Computed values

one H2S molecule on free-standing monolayer h-BN with a triangular nine-atom hole (six B and three N) whose 9 rim atoms each carry one H, at the transition state for passing through / r2SCAN+rVV10 / longest S-H bond length in the molecule: 1.342 Å / pore expansion (mean in-plane displacement of the nearest atoms away from the guest): 0.09 angstrom / largest shift in position of a sheet atom: 0.62 angstrom / E_def(sheet): 0.11 eV / total magnetization: 0.00 μ_B